Crystal	Symmetry	Case	Method	Result
Sc2Pd3Al3	P-4m2	+2.25% biaxial strain in the (001) plane, other dimensions held	DFT (LDA)	density of states within about 0.2 eV of the Fermi energy 0.779 states/eV per atom
BaCo₂As₂	I4/mmm	-	DFT-PBE	density of states within about 0.2 eV of the Fermi energy 0.811 states/eV per atom; spin polarisation in the vicinity of the Fermi level 29.56 %; maximum spin magnetic moment on a single atom 0.392 Bohr magnetons